Compound & System & Functional & Remark & Thermodynamic threshold energy at 0 K [eV] \\
\hline
formation of the CHClI⁺/H⁻ ion pair in electron collisions with free CH$_2$ClI molecules & - & CCSD(T)//ωB97X-D3(BJ) & not checked against measurements & 11.33 \\
gas-phase dissociative ionization e⁻ + TiCl4(NMe3) → TiCl3(NMe3)⁺ + Cl + 2 e⁻ & - & ωB97M-V//ωB97X-D3(BJ) & not checked against measurements & 10.02 \\
gas-phase ion-pair formation e⁻ + InCl2(OMe) → InCl2⁻ + OCH3⁺ (rearranged) + e⁻ & - & CCSD(T)//ωB97X-D3(BJ) & not checked against measurements & 6.78 \\
the gas-phase dissociative ionization e⁻ + W(vinyl)Cl5 → WCl5 + C2H3⁺ + 2 e⁻ & - & B2GP-PLYP-D3(BJ)//ωB97X-D3(BJ) & not checked against measurements & 10.19 \\
the gas-phase dissociative ionization e⁻ + AuCl(PH3) → Au(PH3)⁺ + Cl + 2 e⁻ & - & CCSD(T)//ωB97X-D3(BJ) & not checked against measurements & 10.97 \\
gas-phase dissociative ionization e⁻ + Co(MeCp) → Co⁺ + MeCp + 2 e⁻ & - & ωB97M-V//ωB97X-D3(BJ) & not checked against measurements; unsure, as CCSD(T) disagrees & 10.17 \\
gas-phase ion-pair formation e⁻ + SbH(NHMe)2 → SbH(NHMe)⁻ + NHMe⁺ (rearranged) + e⁻ & - & B2GP-PLYP-D3(BJ)//ωB97X-D3(BJ) & not checked against measurements & 7.37 \\
dissociative electron capture by gaseous ZnH(NiPr$_2$) to give Zn(NiPr$_2$)⁻ and atomic hydrogen & - & PBE0-D3(BJ)//ωB97X-D3(BJ) & not checked against measurements & 2.15 \\
formation of the YCl⁺/O⁻ ion pair in electron collisions with free YOCl molecules & - & B2GP-PLYP-D3(BJ)//ωB97X-D3(BJ) & not checked against measurements & 11.73 \\
gas-phase dissociative electron attachment e⁻ + In(NMe2)3 → In(NMe2)2⁻ + NMe2 & - & ωB97M-V//ωB97X-D3(BJ) & not checked against measurements & 0.32 \\
the gas-phase dissociative ionization e⁻ + CoCp(CO)(N2) → Co(CO)(N2) + Cp⁺ + 2 e⁻ & - & ωB97M-V//ωB97X-D3(BJ) & not checked against measurements; a ground state's spin is unsure & 11.26 \\
the gas-phase dissociative electron attachment e⁻ + Si(iPr)F2 → SiF2 + iPr⁻ & - & B2GP-PLYP-D3(BJ)//ωB97X-D3(BJ) & not checked against measurements & 1.84 \\
AlH⁺ + SiH$_3$ + 2e⁻ channel in electron ionization of gas-phase AlH(SiH$_3$) & - & r²SCAN-D4//ωB97X-D3(BJ) & not checked against measurements & 9.74 \\
formation of the Ge(NH$_2$)⁺/Cl⁻ ion pair in electron collisions with free GeCl(NH$_2$) molecules & - & r²SCAN-D4//ωB97X-D3(BJ) & not checked against measurements & 7.61 \\
gas-phase dissociative electron attachment e⁻ + InH3(py) → InH2(py)⁻ (as loosely held pieces) + H & py: pyridine & B2GP-PLYP-D3(BJ)//ωB97X-D3(BJ) & not checked against measurements & 2.10 \\
gas-phase dissociative ionization e⁻ + Mg(NH2)(OtBu) → Mg(OtBu)⁺ (rearranged) + NH2 + 2 e⁻ & - & PBE0-D3(BJ)//ωB97X-D3(BJ) & not checked against measurements & 10.46 \\
gas-phase dissociative ionization e⁻ + IrCp(chd) → IrCp⁺ + chd + 2 e⁻ & chd: 1,3-cyclohexadiene & B2GP-PLYP-D3(BJ)//ωB97X-D3(BJ) & not checked against measurements & 11.55 \\
gas-phase ion-pair formation e⁻ + Al(NEt2)2 → Al(NEt2)⁺ + NEt2⁻ + e⁻ & - & r²SCAN-D4//ωB97X-D3(BJ) & not checked against measurements & 8.76 \\
gas-phase dissociative electron attachment e⁻ + GaMeBr2 → GaMeBr + Br⁻ & - & ωB97M-V//ωB97X-D3(BJ) & not checked against measurements & 0.46 \\
gas-phase dissociative ionization e⁻ + SiMe3(nPr) → SiMe2(nPr)⁺ + CH3 + 2 e⁻ & - & ωB97M-V//ωB97X-D3(BJ) & not checked against measurements & 9.88 \\
the gas-phase dissociative ionization e⁻ + CuCl(PF3) → Cu(PF3)⁺ + Cl + 2 e⁻ & - & B2GP-PLYP-D3(BJ)//ωB97X-D3(BJ) & not checked against measurements & 11.47 \\
process e⁻ + Pt(C$_2$H$_4$)(CO)$_2$ → Pt(C$_2$H$_4$)(CO)⁻ + CO (DEA, gas phase) & - & PBE0-D3(BJ)//ωB97X-D3(BJ) & not checked against measurements & 0.72 \\
gas-phase dissociative electron attachment e⁻ + GaMe(SiMe3) → Ga(SiMe3)⁻ + CH3 & - & PBE0-D3(BJ)//ωB97X-D3(BJ) & not checked against measurements & 1.31 \\
gas-phase EI fragmentation pathway NbF$_5$(OH$_2$) + e⁻ → NbF$_4$(OH$_2$) + F⁺ + 2e⁻ & - & PBE0-D3(BJ)//ωB97X-D3(BJ) & not checked against measurements & 22.67 \\
gas-phase dissociative ionization e⁻ + SnH2Et → SnH2 + C2H5⁺ + 2 e⁻ & - & r²SCAN-D4//ωB97X-D3(BJ) & not checked against measurements & 9.79 \\
the gas-phase dissociative ionization e⁻ + SiF2I2 → SiF2I⁺ + I + 2 e⁻ & - & B2GP-PLYP-D3(BJ)//ωB97X-D3(BJ) & not checked against measurements & 11.24 \\
the gas-phase dissociative ionization e⁻ + SnMe3(O2CH) → SnMe3⁺ + O2CH + 2 e⁻ & - & r²SCAN-D4//ωB97X-D3(BJ) & not checked against measurements & 10.33 \\
the gas-phase dissociative electron attachment e⁻ + GeFI2 → GeFI + I⁻ & - & r²SCAN-D4//ωB97X-D3(BJ) & not checked against measurements & -1.95 \\
gas-phase dissociative electron attachment e⁻ + Se(NEtMe)(OH) → Se(OH)⁻ + NEtMe & - & r²SCAN-D4//ωB97X-D3(BJ) & not checked against measurements & 0.38 \\
gas-phase dissociative electron attachment e⁻ + Ti(C5Me5)(OMe)2 → Ti(C5Me5)(OMe)⁻ + OCH3 & - & r²SCAN-D4//ωB97X-D3(BJ) & not checked against measurements; a ground state's spin is unsure & 4.31 \\
electron-impact dissociative attachment of C$_2$H gas forming C2 and H⁻ & parent molecule: ethynyl radical & r²SCAN-D4//ωB97X-D3(BJ) & not checked against measurements & 4.24 \\
gas-phase dissociative electron attachment e⁻ + TaEtCl3 → TaCl3⁻ + C2H5 & - & ωB97M-V//ωB97X-D3(BJ) & not checked against measurements; a ground state's spin is unsure & 1.38 \\